Calculated properties

When Mg₃ZnS₂Se₂ (space group P3m1, no. 156) is calculated with r2SCAN meta-GGA, the density is 3.180 g/cm³, the mean distance to the nearest neighbour is 2.457 Å, the lattice constant a is 4.051 Å, the lattice constant c is 13.24 Å and the mean distance from the Mg site to its 4 nearest neighbours is 2.498 Å.
We ran r2SCAN meta-GGA on PbBi₂O₄ (space group C2/m, no. 12) and found that its formation energy is -1.10 eV per atom.